Computed values

G0W0 with spin-orbit coupling predicts that La3BiO2S4 in No. 11 has a computed band gap of 2.72 eV.

DFT-r2SCAN predicts that NaO2 in No. 63 has a computed band gap of 0.49 eV.

DFT-HSE06 gives Be2Si2C3 in No. 137 a computed band gap of 1.60 eV.

HSEsol gives Ba4SrH4(CN2)3 in No. 127 a volume of 16.6 Å³/atom.

r2SCAN+rVV10 predicts that Cs5Ba4Ta4O16 in No. 65 has a shear modulus of 20 GPa and a Young's modulus of 48 GPa.

DFT-r2SCAN gives NdTaO4 in No. 23 a mean linear thermal expansion at 300 K in the full quasi-harmonic approximation by r2SCAN of 10.0 10⁻⁶/K and a share of the positive part of the expansion at 300 K that modes with a negative Grüneisen parameter cancel, by r2SCAN of 0.00 %. Experimentally, NdTaO4 (fergusonite, C2/c) has a linear thermal expansion coefficient of 9.87 10⁻⁶/K (dilatometry).

DFT-r2SCAN gives NaSi10As4 in No. 12 a volume of 22.6 Å³/atom.

optB86b-vdW gives ordered B2Se1.5S1.5 in No. 190 a volume of 22.9 Å³/atom.

r2SCAN+rVV10 predicts that MnIn23As8Se23Br in Cm has a computed band gap of 0.50 eV.

r2SCAN+U+rVV10 predicts that (H3O)PbFe5(HSO4)6(SO4)6 in No. 1 has a computed band gap of 1.80 eV.

DFT-r2SCAN gives Pb3ZrTi2O12 in No. 13 an electronic permittivity by r2SCAN of 6.44.

DFT-HSE06 predicts that orthorhombic La2Ti2O7 in No. 36 has a formation energy of -3.48 eV/atom.

DFT-r2SCAN gives defect chalcopyrite HgAl2S4 a density of 4.00 g/cm³, an energy above competing phases of -32 meV/atom and a cohesive energy of 3.76 eV/atom. Measurements on HgAl2S4 (I-4) find a density of 4.11 g/cm³ (tetragonal, chalcopyrite type, X-ray density).

DFT-r2SCAN predicts that Ba3Te2O7 in No. 15 has a bulk modulus of 55 GPa.

r2SCAN+rVV10, against HSE06's band edges predicts that Al_{Si} in ordered MgSn0.5Si0.5N2 in No. 7 has a Al's acceptor level above the valence-band top of 0.85 eV and a defect's deepest level, from the nearer band edge of 0.85 eV.

DFT-HSE06 predicts that Rb3BAs2 in C2/c has a computed band gap of 1.90 eV.

r2SCAN+rVV10 predicts that Cu2Al2Te3Se in C2 has a formation energy of -0.47 eV/atom.

DFT-r2SCAN predicts that Cu2WMoO8 in P-1 has a magnetic moment of 0.00 μB/atom.

DFT-HSE06 gives TaO2I in No. 63 a computed band gap of 1.52 eV.

DFT-r2SCAN predicts that rock-salt NbC in Fm-3m has a density of 7.74 g/cm³, an energy above competing phases of 7 meV/atom, a cohesive energy of 7.66 eV/atom and a states at Fermi level of 0.35 per eV per atom. Experiment gives NbC (Fm-3m) a density of 7.8 g/cm³ (face-centred cubic) and a cohesive energy of 1570 kJ/mol (B1).

DFT-r2SCAN predicts that the (110) surface of half-Heusler NbIrGe in F-43m has a surface energy of 2.47 J/m2.

r2SCAN+rVV10 predicts that Sr2Ca3V3O13 in No. 174 has an energy above competing phases of 20 meV/atom.

r2SCAN+rVV10 gives CsTi6GaSi9Te2 in No. 115 a magnetic moment of 0.00 μB/atom.

the study of a defect (r2SCAN, against HSE06's band edges, with one trapped carrier's self-interaction removed) gives P on S's site in KZnScSeS2 in Cmc21 a defect's formation energy in mid-gap, under the growth that favours it of 0.53 eV.